Simulation summary

crystal & symmetry & case & theory & remark & result \\
\hline
α-aluminium oxide & - & complex formed by a Ge atom occupying an Al lattice site and a Ge atom occupying an Al lattice site, in its lowest form at each charge & hybrid DFT (HSE06) & the pair may not be bound; not checked against measurements & lowest principal value of the elastic dipole (positive if it expands the crystal) (charge +2, Fermi level at the valence band top) 0.8 eV; middle principal value of the elastic dipole (positive if it expands the crystal) (charge +2, Fermi level at the valence band top) 1.1 eV; highest principal value of the elastic dipole (positive if it expands the crystal) (charge +2, Fermi level at the valence band top) 16.4 eV \\
diamond cubic Si & Fd-3m & Pt on Si's site next to Sb on Si's site, charge 0, spin 1/2, about Cs symmetry, nucleus: Sb with 3 Si at 2.52 to 2.53 Å and 1 Pt at 2.55 Å, part of the defect, 2.55 Å from the atom with the most spin & hybrid DFT (HSE06) & the isotropic part lacks core polarization & principal ¹²¹Sb hyperfine value (smallest in size) -82.0 MHz; principal ¹²¹Sb hyperfine value (middle in size) -85.9 MHz; principal ¹²¹Sb hyperfine value (largest in size) -90.6 MHz \\
4H-carborundum & - & complex formed by an interstitial F atom and a Si antisite on the C site, 4H polytype, charge 0, spin 1/2, on the hexagonal site of C, about Cs symmetry, nucleus: C with 4 Si at 1.86 to 1.90 Å, 3.17 Å from the atom with the most spin & PBEsol on HSE06 geometries & this charge is never the stable one & isotropic ¹³C hyperfine coupling a 15.5 MHz; axial ¹³C hyperfine coupling b (A∥ = a + 2b) 5.93 MHz; net spin on the atom (in its Voronoi cell) 0.058 electrons \\
SiBr$_{2}$(CH$_{3}$)$_{2}$ + Al(CH$_{3}$)$_{3}$ → SiBr(CH$_{3}$)$_{3}$ + Al(CH$_{3}$)$_{2}$Br (gas-phase ligand exchange) & - & - & ωB97M-V//ωB97X-D3(BJ) & not checked against measurements & reaction enthalpy at 298 K -80.0 kJ/mol; Gibbs energy of reaction at 100 °C and 1 bar -79.8 kJ/mol; Gibbs energy of reaction at 200 °C and 1 bar -80.1 kJ/mol; Gibbs energy of reaction at 300 °C and 1 bar -80.4 kJ/mol; Gibbs energy of reaction at 400 °C and 1 bar -80.8 kJ/mol \\
amorphous In-Ga-Zn oxide (In:Ga:Zn = 2:1:2) & - & O atom (bonded to 1 In, 1 Ga and 2 Zn; 2.72 Å from the defect) at interstitial H (charge -1; as H on metal; nearest metals Zn at 1.7 Å, Ga at 2.0 Å, Zn at 2.0 Å, Ga at 3.1 Å and Zn at 3.2 Å) & HSE06 on r2SCAN geometries & such values missed their lab check; a learned potential made the glass; usually not the lowest form at this charge & quadrupole coupling C_Q of ¹⁷O -2.82 MHz \\
OH-terminated α-cristobalite SiO$_{2}$(101), 4.9 single SiOH/nm² & - & reaction O-SiMe2(OMe)* + O3 → O-SiMe(OMe)(OOOMe)* (oxidant's insertion; following O-H* + SiMe2(OMe)2 → O-SiMe2(OMe)* + MeOH; the grafted Si is bonded to one O of the surface), 1.63 nm² cell & r2SCAN+rVV10 & - & zero-point correction to the activation barrier (from the adsorbed state) -0.02 eV; zero-point correction to the transition-state energy (relative to the separated reactants) 0.01 eV; zero-point correction to the adsorption energy before reaction 0.03 eV; zero-point correction to the reaction energy (from the separated reactants to the product) 0.16 eV \\
amorphous gallium zinc oxide with an atomic Ga:Zn ratio of 2:1 & - & Zn atom (neighbours O at 1.85, 1.85 and 1.95 Å; nearest metal Zn at 2.96 Å; 2.29 Å from the defect) at an O vacancy (charge +2; the missing O was bonded to 2 Ga and 1 Zn; nearest metals Ga at 2.3 Å, Zn at 2.3 Å, Ga at 2.4 Å, Ga at 3.1 Å and Ga at 3.4 Å) & LAK on r2SCAN geometries & such values missed their lab check; a learned potential made the glass & quadrupole coupling C_Q of ⁶⁷Zn 58.6 MHz; field-gradient asymmetry η 0.35 \\
clean GaAs(110) & - & band of the Ga-N stretch of N bonded to two C and Ga (mixed with the skeletal bend at N bonded to two C and Ga; the higher in wavenumber of 2 such; one mode per cell) at the reacting site after the step SiMe3(NMe2) → SiMe3* + NMe2*, 1.4 nm² cell & r2SCAN+rVV10 & the product may have lower forms & harmonic wavenumber 540 cm-1; harmonic wavenumber with D in place of H 483 cm-1 \\
wurtzite GaN & P63mc & Al on Ga's site next to Si on Ga's site, charge +1, Cs symmetry, local vibrational mode: the 6th highest of 9 found about its light atoms, in a phonon gap & DFT (r2SCAN) & further local modes may be missing & share of the mode's kinetic energy (on the defect's Si) 0.25; share of the mode's kinetic energy (on the defect's Al) 0.23; share of the mode's kinetic energy (on an N 1.78 Å from the defect's Si, the highest in share of 3 such) 0.07; share of the mode's kinetic energy (on an N 1.78 Å from the defect's Si, the 2nd highest in share of 3 such) 0.06; share of the mode's kinetic energy (on an N 1.88 Å from the defect's Al, the higher in share of 2 such) 0.04; share of the mode's kinetic energy (on an N 1.88 Å from the defect's Al, the lower in share of 2 such) 0.03 \\
gas-phase ligand exchange Cu(iPr-amd) + SiH(CH3)3 → CuH + Si(CH3)3(N(C(CH3)(NCH(CH3)2))(CH(CH3)2)) & - & iPr-amd: N,N'-diisopropylacetamidinate & ωB97M-V//ωB97X-D3(BJ) & not checked against measurements & reaction enthalpy at 298 K 9.4 kJ/mol; Gibbs energy of reaction at 100 °C and 1 bar 24.0 kJ/mol; Gibbs energy of reaction at 200 °C and 1 bar 27.8 kJ/mol; Gibbs energy of reaction at 300 °C and 1 bar 31.4 kJ/mol; Gibbs energy of reaction at 400 °C and 1 bar 35.0 kJ/mol \\
bare Al(111) substrate & - & ordered monolayer of the thiol C12H26S (R-SH → RS* + ½ H2, R = dodecyl), 4.15 molecules per nm², 2 per cell & BEEF-vdW on rev-vdW-DF2 geometries & this kind of calculation missed its lab check; such changes were mostly too negative; a thicker slab binds a little more weakly & change in work function on coating -0.76 eV \\
bare θ-TaN(0001), ending in Ta & - & C atom (in C3H7O; bonded to H, O and 2 C) of reacted iPrOH (split into C3H7O (on Ta) and H (on Ta)), coverage 1.12 per nm² & r2SCAN ΔSCF on r2SCAN+rVV10 geometries & its lab check passed, but had no case like this; the surface is metastable, as it has a lower form; other products may be lower & core-level C 1s binding energy (from the Fermi level, calibrated to one measured line) 286.56 eV \\
amorphous indium zinc oxide with an atomic In:Zn ratio of 1:1 & - & In atom (bonded to 4 O; to 5 O without the defect; 3.81 Å from the defect) at an O vacancy (charge +2; the missing O was bonded to 3 In and 1 Zn; nearest metals In at 2.0 Å, Zn at 2.2 Å, In at 2.4 Å, In at 2.5 Å and In at 3.5 Å) & DFT (r2SCAN) & not checked against measurements; a learned potential made the glass; without the cell's charged background, about 0.2 eV higher per unit of positive charge; with the core hole its sign may differ & initial-state In 1s binding-energy shift (relative to its element's mean in the defect-free film) 0.73 eV; initial-state In 1s binding-energy shift (relative to the same atom without the defect) 0.16 eV \\
cubic BN (F-43m) with Se on 6.25% of the N sites (5.3×10²¹ cm⁻³) & - & periodic array of neutral dopants, at the undoped r2SCAN lattice, no spin-orbit coupling & HSE06 on r2SCAN geometries & not checked against measurements & number of free electrons per dopant 1; calculated band gap of the undoped host 5.787 eV \\
H-terminated Ge(110) (one H per top Ge) with 0.7 O per nm² adsorbed & - & reaction O(g) → O(surface), 1.36 nm² cell & HSE06//r2SCAN+rVV10 & r2SCAN+rVV10 missed its lab check on metals & mean reaction energy (from zero up to this coverage) -5.17 eV \\
a shorted capacitor of polar (Pca21) HfO2 (111) between Ru(0001) electrodes & - & 8 cation planes thick, hcp Ru strained to fit the film, abrupt single-domain model, polarization counted from cubic fluorite & r2SCAN+rVV10 & not checked against measurements & out-of-plane zero-field polarization of the structure in the film's middle (counted from cubic fluorite) 33.9 μC/cm²; electric displacement field in the film's middle 34.4 μC/cm²; out-of-plane strain in the film's middle (relative to the bulk at the same in-plane lattice) 0.0 %; mean out-of-plane polar cation-anion offset in the bulk 0.17 Å \\
wurtzite Al$_{0.67}$Sc$_{0.33}$N(0001) capacitor with short-circuited Pt(111) electrodes & - & 8 cation planes thick, ordered alloy with zigzag chains of the rarer cation, fcc Pt strained to fit the film, single domain, with 1/3 O added for each outermost cation at its top interface, polarized away from the top interface & LDA on r2SCAN+rVV10 geometries & not checked against measurements; an interface reacted & out-of-plane electric field in the film (negative if it opposes the polarization) 3.6 MV/cm \\
amorphous 1:2:1 indium-gallium-zinc oxide & - & O atom (bonded to 1 In and 2 Ga; 3.49 Å from the defect) at an O vacancy (charge 0; the missing O was bonded to 1 In, 1 Ga and 1 Zn; nearest metals Ga at 1.7 Å, Zn at 1.7 Å, In at 2.9 Å, Ga at 3.1 Å and Ga at 3.2 Å) & DFT (r2SCAN) & such values missed their lab check; a learned potential made the glass; includes a lasting rearrangement of the glass; the sign means little, as η is near 1 & quadrupole coupling C_Q of ¹⁷O -3.97 MHz; field-gradient asymmetry η 0.94 \\
polar orthorhombic (Pca21) Hf$_{0.5}$Zr$_{0.5}$O$_{2}$ & - & (011) film at +3% biaxial strain, one quasi-random Hf16Zr16O64 cell, uniform polarization reversal with oxygen crossing the cation planes, through Pbcm & r2SCAN+rVV10 & - & volume per cation site (at the transition state) 33.59 Å³; calculated band gap (at the transition state) 4.58 eV \\
[Sn(H$_{2}$O)$_{5}$]²⁺ + C$_{10}$H$_{12}$N$_{2}$O$_{8}$⁴⁻ ⇌ [Sn(C$_{10}$H$_{12}$N$_{2}$O$_{8}$)]²⁻ + 5 H$_{2}$O (aq) & - & ligand, in any protonation state: ethylenediaminetetraacetate & r2SCAN-D4/SMD//B3LYP-D4 with no outer waters & the same calculation in ωB97M-V/SMD missed its lab check; the method's mean absolute error on like measurements is 10.1 log units & log10 of the binding constant at 25 °C 46.6 \\
zinc-blende SiGe & F-43m & Ga on Si's site next to interstitial H, an ordered alloy, net spin 1 μB at charge -1 and 0 μB at charge -2, in a metastable form at charge -1 & HISS & one charge is never the lowest (negative U); the pair isn't bound at some charges; such values missed their lab check & vertical emission energy if radiative (electron capture at charge -1) 0.44 eV; vertical photoionization energy (electron release from charge -2) 0.84 eV; vertical emission energy if radiative (hole capture at charge -2) 0.51 eV; vertical photoionization energy (hole release from charge -1) 0.91 eV \\
TiSi$_{2}$ (titanium disilicide) & Fddd, no. 70 & isolated 0.87 nm thick (111) slab, with a the shortest axis and c the longest, 14 atomic layers, both faces Si-terminated and cut 0.28 Å above the next Si layer, with 4.4 N atoms/nm² adsorbed in an ordered layer on the top face, 300 K, current along [1-10], by projection on atomic spheres & DFT (r2SCAN) & - & share of the ballistic conductance (layer 6 from the top, Si) 2.0 %; share of the ballistic conductance (layer 7 from the top, Si) 1.6 %; share of the ballistic conductance (layer 8 from the top, Si) 2.0 %; share of the ballistic conductance (layer 9 from the top, Si) 1.8 %; share of the ballistic conductance (layer 10 from the top, Ti) 18.5 %; share of the ballistic conductance (layer 11 from the top, Ti) 17.9 % \\
near-interface V_S–F defect in an a-SiO$_{2}$/ML MoS$_{2}$ stack & - & 1.5 Å into the monolayer MoS2 from interface 1 & HSE06+D3(BJ) & one site in one model & net spin moment (charge state 0) 1 μB; length of the F atom's shortest bond, to Mo (charge state 0) 2.131 Å; intrinsic atomic orbital (IAO) charge of the F atom (charge state 0) -0.52 e; largest Hirshfeld spin of one atom, on Mo (charge state 0) 0.80 μB \\
the reaction Ru(hfac)2(CO)2* → Ru(hfac)2(CO)* + CO* on Ru(0001) precovered with 5.0 H per nm² & - & 1.59 nm² cell, hfac: hexafluoroacetylacetonate & harmonic transition-state theory on rev-vdW-DF2 & this method missed its lab check on clean surfaces' barriers; the search may have missed a lower arrangement of the layer; any barrier to entering the layer is left out; may be too fast, as any rise to the separated fragments isn't counted & log10 of the reaction probability per collision from the gas (300 °C, if the layer doesn't block it) 0.0 \\